First-principles data

When rhombohedral PbSb2Te4 [#166] (biaxially strained by +3% in the (0001) plane) is calculated with PBEsol0, the computed smallest direct gap is 0.830 eV.